Calculated properties

At the DFT (PBEsol) level, the (103) facet of BaCo2Ge2 (I4/mmm, no. 139) (spin polarization neglected) shows a surface energy γ of 1.1 J m⁻².
At the r²SCAN+rVV10 level, CaPb3Te4 (R-3m, no. 166) shows a shear modulus of 26 GPa and a Young's modulus (Y) of 65 GPa.